Simulation summary

## Sr2ZnAl7 intermetallic [P4mm]
DFT (PBEsol) results
phonon-limited resistivity along the most conductive direction at 300 K: 12.08 uOhm cm
maximum-to-minimum directional resistivity ratio: 5.99
phonon-limited electrical resistivity at 77 K from the Ziman formula: 2.39 uOhm cm
temperature coefficient of the phonon-limited resistivity at 300 K: 0.374 % per K
Drude relaxation time at 300 K: 16.7 fs
Drude plasma frequency ω_p from PBEsol: 4.19 eV

## Ba4Ce2In2O11 (barium cerium indium oxide) [Pm]
r2SCANh results
magnetic moment: 0.0 μ_B/atom